crystal; symmetry; system; theory; remark; result
wurtzite Al₀.₆₇Sc₀.₃₃N alloyed with Ga at 16.7% of the cation sites; -; (0001) film, +1% epitaxial strain, one Al₂₄Sc₁₆Ga₈N₄₈ SQS supercell; r2SCAN+rVV10; -; "effective coordination number of Al 4.0; mean bond length of Al 1.912 Å; effective coordination number of Sc 4.0; mean bond length of Sc 2.085 Å; effective coordination number of Ga 4.0; mean bond length of Ga 1.971 Å"
aqueous half-reaction [Ru(HO2)2(H2O)4]²⁺ + e⁻ ⇌ [Ru(HO2)2(H2O)4]⁺; -; ligand, in any protonation state: peroxide; ωB97M-V/C-PCM//B3LYP-D4 with no outer waters and a literature proton hydration energy; the same calculation in ωB97M-V/SMD missed its lab check; standard reduction potential vs SHE 1.87 V
amorphous In-Ga-Zn oxide (In:Ga:Zn = 2:1:1); -; O atom (bonded to 1 In and 2 Ga at 1.82 to 2.13 Å), defect-free, quenched sample 1; r2SCAN with semicore states; "such values missed their lab check; a learned potential made the glass"; quadrupole coupling C_Q of ¹⁷O 3.53 MHz
Cl at the Σ7 (21-30)[0001] symmetric tilt grain boundary in hcp Ru; -; 1.64 solute atoms per nm²; RPBE; the same calculation in r2SCAN missed its lab check; segregation energy from its most stable site in bulk Ru (negative if bound) (most stable site) -1.91 eV
monoclinic hafnium dioxide; P2₁/c; Hf self-interstitial, charge +2, atom: Hf with 7 O at 2.05 to 2.26 Å, 4.2 Å from the defect; r2SCAN; -; "Bader charge of Hf (ground state) 2.66 e; change in the Bader charge of Hf (from the perfect crystal) 0.01 e"
acetone adsorbed on amorphous SiO2 with 4.1 Si-CH3 per nm²; -; molecular adsorbate, areal density 0.69 nm⁻²; RPBE-D3//r2SCAN+rVV10; "not checked against measurements; one small patch, and a learned potential made the glass; at best metastable, as a reacted form is lower in r2SCAN+rVV10"; adsorption energy (negative if bound) -0.49 eV
amorphous In-Ga mixed oxide with a molar In-to-Ga ratio of 3:1; -; "O atom (bonded to 4 In; 3.49 Å from the defect) at interstitial H (charge +1; as a hydroxyl; nearest metals Ga at 2.4 Å, In at 2.5 Å, Ga at 2.5 Å, In at 2.5 Å and In at 2.6 Å)"; r2SCAN; "not checked against measurements; a learned potential made the glass; the structure isn't a minimum in HSE06; without the cell's charged background, about 0.2 eV higher per unit of positive charge; with the core hole its sign may differ"; "initial-state O 1s binding-energy shift (relative to its element's mean in the defect-free film) 0.05 eV; initial-state O 1s binding-energy shift (relative to the same atom without the defect) 0.07 eV"
amorphous InGaZnO4; -; "O atom (bonded to 3 In and 1 Zn; 2.98 Å from the defect) at an O vacancy holding two H (charge +2; as one H on metal and a hydroxyl; the missing O was bonded to 1 In, 1 Ga and 1 Zn; nearest metals Ga at 1.8 Å, In at 2.4 Å, Zn at 2.5 Å, Zn at 3.0 Å and Ga at 3.6 Å)"; r2SCAN; "not checked against measurements; a learned potential made the glass; without the cell's charged background, about 0.2 eV higher per unit of positive charge; with the core hole its sign may differ"; "initial-state O 1s binding-energy shift (relative to its element's mean in the defect-free film) 0.29 eV; initial-state O 1s binding-energy shift (relative to the same atom without the defect) 0.03 eV"
wurtzite gallium(III) nitride; P6₃mc; Br atom occupying a N lattice site, defects of charge +2 at 1×10²⁰ cm⁻³, no scattering by free electrons or holes, mean over crystal directions; HSE06 (partly with r2SCAN force constants) + T-matrix and Boltzmann transport; "the same calculation in r2SCAN missed its lab check on dopants that give free carriers; the defect's scattering is probably a little low"; "reduction of the lattice thermal conductivity at 300 K 58 %; added thermal resistivity at 300 K 5.8 m K/kW"
bixbyite indium sesquioxide; -; Mg interstitial defect, q = +2, n_def = 1 × 10²⁰ cm⁻³, no scattering by free carriers; HSE06 (partly with r2SCAN force constants) + T-matrix and Boltzmann transport; "the same calculation in r2SCAN missed its lab check on dopants that give free carriers; the defect's scattering is probably a little low"; "mean phonon-defect scattering rate (0.5 THz) 0.025 ns⁻¹; mean phonon-defect scattering rate (1 THz) 0.51 ns⁻¹; mean phonon-defect scattering rate (1.5 THz) 3.6 ns⁻¹; mean phonon-defect scattering rate (2 THz) 17 ns⁻¹; mean phonon-defect scattering rate (3 THz) 110 ns⁻¹; mean phonon-defect scattering rate (4 THz) 120 ns⁻¹"
wurtzite zinc(II) oxide; P6₃mc; defect pair of a vacant Zn site and a Cu atom occupying a Zn lattice site, charge +1, spin 2, about C1 symmetry, nucleus: O with 1 Cu at 1.90 Å and 3 Zn at 2.01 to 2.03 Å, 1.9 Å from the atom with the most spin, mean of 2 alike; r2SCAN on HSE06 geometries; "the ground state is unsure; sensitive to the k-mesh"; "quadrupole coupling eQVzz/h of ¹⁷O -3.56 MHz; net spin on the atom (in its Voronoi cell) 0.207 electrons"
gas-phase reaction SiF3(NiPr2) → SiF3 + NiPr2; -; -; a collision-limit estimate on ωB97M(2)//PBE0-D3(BJ); not checked against measurements; "log10 of an upper bound on the high-pressure rate constant in s⁻¹ (200 °C) -28.8; log10 of an upper bound on the high-pressure rate constant in s⁻¹ (300 °C) -20.3; log10 of an upper bound on the high-pressure rate constant in s⁻¹ (400 °C) -14.3"
F on O's site in amorphous In-Ga-Zn oxide (In:Ga:Zn = 1:1:4); -; at an O site originally bonded to Ga at 1.84 Å, Zn at 1.92 Å, In at 2.17 Å, Fermi level at the conduction band minimum, against ½F2 and ½O2; DD-PBE0; "a learned potential made the glass; not checked against measurements; one site in one model"; "formation energy (charge +1) -0.75 eV; formation energy (charge -1) -0.26 eV"
CHCHC adsorbed on Ni-terminated δ-Ni2Si(100) (axes b < a < c); -; -; rev-vdW-DF2; this method missed its lab check; formation energy (against CH4(g) and H2(g)) 3.65 eV
amorphous 2:1:3 indium-gallium-zinc oxide; -; O atom (bonded to 2 In and 2 Zn at 1.88 to 2.39 Å), non-defective cell, melt-quench realization 1; HSE06 on r2SCAN geometries; "such values missed their lab check; a learned potential made the glass"; quadrupole coupling C_Q of ¹⁷O 3.51 MHz
aqueous cleavage of the Ga-O bond of Ga(OH)2(H2O)-OSn(OH)3 (a cluster model of an oxide of In, Ga, Zn or Sn, such as IGZO or ITO) by HF with H3O⁺; -; via initial addition of the incoming ligand to the metal, 1 M etchant as a preformed complex, 3 added explicit waters; LC-ωPBE-D3(BJ)/SMD//B3LYP-D4; "this method missed its lab check; the change with temperature is unreliable; the metal has fewer neighbors than in many solids, so may react far more easily than its film; the metal may hold too few waters; ωB97M-V's barriers on metals are below measured ones; forms with a further bridge, which can be much lower, were left out"; log10 of the Eyring rate per bond in s⁻¹ (80 °C, 1 mol/L of preassociated etchant) 9.0